Calculated properties

1. chalcopyrite AlAgS2, Re atom occupying an Ag lattice site (Re(Ag)), 1 of 8 replaced: r²SCAN net spin magnetization integrated over the cell 2 Bohr magnetons
2. tialite (TiAl2O5), Pd atom occupying an Al lattice site (Pd(Al)), 25% Pd substitution: optB86b-vdW net spin magnetization integrated over the cell 1 Bohr magnetons, largest on-site spin moment 0.561 Bohr magnetons